{"formula": "w-aluminium nitride", "case": "(V_Al–Y_Al) defect complex, charge -1, spin 1, about Cs symmetry, nucleus: N with 2 Al at 1.78 to 1.79 Å and 1 Y at 2.10 Å, 3.16 Å from the atom with the most spin", "xc": "PBEsol on HSE06 geometries", "¹⁴N isotropic hyperfine coupling constant [MHz]": 9.58, "¹⁴N anisotropic hyperfine constant b (A∥ = a + 2b) [MHz]": 6.88, "Voronoi atomic spin population ρ [electrons]": 0.325}
{"formula": "wurtzite gallium(III) nitride", "case": "Hg_Ga, charge +1, spin 1, about Cs symmetry, nucleus: N with 3 Ga at 1.95 to 1.96 Å and 1 Hg at 2.29 Å, with the most spin, mean of 2 alike", "xc": "PBEsol on HSE06 geometries", "¹⁴N isotropic hyperfine coupling constant [MHz]": 5.37, "¹⁴N anisotropic hyperfine constant b (A∥ = a + 2b) [MHz]": 6.94, "CQ(¹⁴N) [MHz]": 1.93, "Voronoi atomic spin population ρ [electrons]": 0.324}